Computed values

Compound, Space group, Case, Method, Ionisation energy [eV]
Sn3Mg2Se8, P2_13, (100) face, r²SCAN+rVV10, 6.04
Na2HgSe2, C2/m, (001) surface, r²SCAN+rVV10, 5.43
cubic indium germanate, -, (110) face, r2SCAN meta-GGA, 6.80
CaHfN2, R-3m, (10-14) surface, r2SCAN meta-GGA, 3.40